Calculated properties

C16H4Cl4N4 [P-1] (at 2 GPa) was studied in HSE06+D3, where its average electron effective mass equals 1.93 mₑ.
Within SevenNet-l3i5 (machine-learned potential), RbPbGeO<sub>3</sub>F [P-6m2] is found to have a lowest zone-centre optic mode frequency (negative when imaginary) of -177.9 cm⁻¹.
SnBr<sub>2</sub> [Pnma] (uniaxial strain ε = +3% along [001]) was studied in evGW@r2SCAN, where its computed band gap equals 3.79 eV. As measured, unstrained SnBr2 (Pnma) has a band gap of 3.4 eV.
Within rev-vdW-DF2, SbS<sub>2</sub> [C2/m] (C2 starting geometry) is found to have a V/N of 23.4 Å³ per atom.
In<sub>7</sub>P<sub>3</sub>AsSb<sub>3</sub> [Imm2] was studied in DFT-PBEsol, where its E<sub>f</sub> equals 0.03 eV per atom.
Within N12, SOCl2 [P21/c] (at 4 GPa) is found to have a computed band gap of 3.60 eV.
Sc<sub>2</sub>InTe [P6<sub>3</sub>/mmc] was studied in DFT (LDA), where its density of states within about 0.2 eV of the Fermi energy equals 0.657 states/eV per atom.
TiReSe<sub>4</sub> [P2/m] (keeping the TiMnSe<sub>4</sub> lattice) was studied in rev-vdW-DF2, where its density of states within about 0.2 eV of the Fermi energy equals 0.598 states/eV per atom.